Simulation summary

Task: estimate the r2SCAN result for Sc<sub>2</sub>Ti<sub>4</sub>Al<sub>3</sub>C<sub>3</sub> [C2/c].
Answer: states at the Fermi level per eV per atom of its element (Sc 3d) 0.49, states at the Fermi level per eV per atom of its element (Ti 3d) 0.65, states at the Fermi level per eV per atom of its element (Al 3p) 0.15 and states at the Fermi level per eV per atom of its element (C 2p) 0.058